Calculated properties

Within r2SCAN, CuGeAsSe (space group R3m) is found to have a mean linear CTE at 300 K of 9.1 ppm/K, an average linear CTE (300–1000 K) of 9.8 ppm/K, a mean linear CTE at 300 K (full QHA) of 9.6 ppm/K, an electronic thermal expansion coefficient α$_{el}$ of 0.1 ppm/K, a thermodynamic Gruneisen parameter (300 K) of 1.05 and a thermal pressure coefficient γ$_V$ at 300 K of 1.9 MPa/K. CoNiSi$_4$ (space group P4/mmm, No. 123) was studied in r2SCAN, where its mean linear CTE at 300 K equals 8.3 ppm/K, its average linear CTE (300–1000 K) equals 9.5 ppm/K, its mean linear CTE at 300 K (full QHA) equals 8.7 ppm/K, its thermodynamic Gruneisen parameter (300 K) equals 1.67, its thermal pressure coefficient γ$_V$ at 300 K equals 4.6 MPa/K and its zero-point volume expansion equals 0.65 % of volume. Within r2SCAN, WC-type ruthenium monoboride is found to have a mean linear CTE at 300 K of 5.3 ppm/K, an average linear CTE (300–1000 K) of 6.6 ppm/K, a mean linear CTE at 300 K (full QHA) of 5.4 ppm/K, an electronic thermal expansion coefficient α$_{el}$ of 0.1 ppm/K, a thermodynamic Gruneisen parameter (300 K) of 1.62 and a thermal pressure coefficient γ$_V$ at 300 K of 5.0 MPa/K. Within r2SCAN, Rh (space group Fm-3m) is found to have a mean linear CTE at 300 K of 8.5 ppm/K, an average linear CTE (300–1000 K) of 9.1 ppm/K, a mean linear CTE at 300 K (full QHA) of 8.9 ppm/K, an electronic thermal expansion coefficient α$_{el}$ of 0.2 ppm/K, a thermodynamic Gruneisen parameter (300 K) of 2.39 and a thermal pressure coefficient γ$_V$ at 300 K of 7.0 MPa/K. In experiments on it, the linear thermal expansion coefficient is 8 10⁻⁶/K (273 to 373 K) and the Grüneisen parameter is 2.26. Within r2SCAN, Sc$_5$Pd$_4$Si$_6$ (space group Immm, No. 71) is found to have a mean linear CTE at 300 K of 10.3 ppm/K, an average linear CTE (300–1000 K) of 11.1 ppm/K, a mean linear CTE at 300 K (full QHA) of 10.8 ppm/K, a thermodynamic Gruneisen parameter (300 K) of 1.75, a thermal pressure coefficient γ$_V$ at 300 K of 3.9 MPa/K and a zero-point volume expansion of 0.54 % of volume. C-type gadolinium oxide was studied in r2SCAN, where its mean linear CTE at 300 K equals 6.7 ppm/K, its average linear CTE (300–1000 K) equals 7.7 ppm/K, its mean linear CTE at 300 K (full QHA) equals 6.9 ppm/K, its thermodynamic Gruneisen parameter (300 K) equals 1.28, its thermal pressure coefficient γ$_V$ at 300 K equals 2.8 MPa/K and its zero-point volume expansion equals 0.55 % of volume. As measured, it has a linear thermal expansion coefficient of 10.5 10⁻⁶/K (293 to 1273 K). NiCu3 (space group Pm-3m) was studied in r2SCAN, where its mean linear CTE at 300 K equals 13.5 ppm/K, its average linear CTE (300–1000 K) equals 14.3 ppm/K, its mean linear CTE at 300 K (full QHA) equals 14.6 ppm/K, its electronic thermal expansion coefficient α$_{el}$ equals 0.1 ppm/K, its thermodynamic Gruneisen parameter (300 K) equals 2.01 and its thermal pressure coefficient γ$_V$ at 300 K equals 7.0 MPa/K. Within r2SCAN, monoclinic gadolinium niobate is found to have a mean linear CTE at 300 K of 10.9 ppm/K, a thermodynamic Gruneisen parameter (300 K) of 1.75, a thermal pressure coefficient γ$_V$ at 300 K of 4.4 MPa/K, a zero-point volume expansion of 0.65 % of volume, a V(300 K) of 12.86 A^3/atom and a density at 300 K of 6.76 g/cm³.